O vacancy near the interface of a SiO2 layer on the polar faces of Al0.25Ga0.75N, 1.0 Å into amorphous SiO2 from interface 1 (metal-polar Al0.25Ga0.75N(0001)/SiO2); r2SCAN (remark: one site in one model; shallow levels aren't counted; includes a wider rearrangement of the stack); thermodynamically stable charge state for EF at the Al0.25Ga0.75N valence band maximum 2 e; equilibrium charge state with EF at the conduction band edge of Al0.25Ga0.75N 0.00 e
gaseous MoCl5(hmds), name: (bis(trimethylsilyl)amido)pentachloromolybdenum; binary-encounter-Bethe (BEB) theory on Hartree-Fock orbitals with an ωB97M-V threshold (remark: not checked against measurements); ⟨σ_ion v⟩ for Maxwellian electrons at kT_e = 2 eV 7.4e-16 m³/s; ⟨σ_ion v⟩ for Maxwellian electrons at kT_e = 3 eV 7e-15 m³/s; ⟨σ_ion v⟩ for Maxwellian electrons at kT_e = 5 eV 5.1e-14 m³/s; ⟨σ_ion v⟩ for Maxwellian electrons at kT_e = 10 eV 2.9e-13 m³/s
amorphous SiO2 with 4.1 OH/nm², band of the antisymmetric N-C stretch of CH3 bonded to N (mixed with the antisymmetric Si-O stretch of O bonded to two Si; the lower in wavenumber of 2 such; one mode per cell) at the reacting site after the step O-H* + SiMe2(NMe2)2 → O-SiMe(NMe2)2* + CH4, simulation cell of 1.5 nm²; r2SCAN+rVV10 (remark: not checked against measurements; one small patch, and a learned potential made the glass; the product may have lower forms); absolute IR intensity A per cell (E-field perpendicular to the surface) 110 km/mol
AlN, P incorporated on the N sublattice (PN), spin state with total moment 1 μB for defect charge +1 and 0 μB for defect charge 0; r2SCAN (remark: this method missed its lab check); E(0/+) - E_VBM 0.48 eV; E_CBM - E(0/+) 4.43 eV